[ωB97M-V//ωB97X-D3(BJ)] Mn(SiH₃)(CO)₄⁺ cation after rearrangement, breaking apart in the gas phase to Mn(CO)₄ + SiH₃⁺ (remark: not checked against measurements; a ground state's spin is unsure): dissociation energy at 0 K = 3.15 eV
[DFT-r2SCAN] amorphous Ga-Zn oxide (Ga:Zn = 1:1), Zn atom (bonded to 4 O; to 5 O without the defect; 3.78 Å from the defect) at interstitial H (charge -1; as H on metal; nearest metals Ga at 1.5 Å, Zn at 2.1 Å, Ga at 2.7 Å, Zn at 2.9 Å and Ga at 3.1 Å) (remark: such values missed their lab check; a learned potential made the glass; usually not the lowest form at this charge): ⁶⁷Zn NQCC (C_Q) = 41.1 MHz, asymmetry ηQ of the quadrupole coupling tensor = 0.69
[DFT-HSE06] AlN (aluminum nitride), substitutional Mo on the Al site, charge 0, spin 1/2, about Cs symmetry, nucleus: Al with 4 N at 1.87 to 1.91 Å, 2.84 Å from the atom with the most spin, mean of 2 alike (remark: the ground state is unsure): ²⁷Al CQ = -3.51 MHz, asymmetry of the EFG tensor = 0.81, spin density integrated over the atom's Voronoi cell = 0.009 electrons, s-orbital spin population in the atom's PAW sphere = 0.002 electrons, d-projected spin magnetization within the atom's PAW sphere = 0.004 electrons
[harmonic transition-state theory on RPBE//rev-vdW-DF2] the reaction AlH(CH3)2* → Al(CH3)2* + H* on Al-terminated Ni2Al3(10-11): 200 °C forward rate constant, log10(k/s⁻¹) = 5.1, 300 °C forward rate constant, log10(k/s⁻¹) = 6.4, 400 °C forward rate constant, log10(k/s⁻¹) = 7.2, common logarithm of the rate constant of the back reaction in s⁻¹ per site, at 300 °C and unit coverages = 7.8, log10 γ at 300 °C, γ = reaction probability per gas-surface collision = -0.1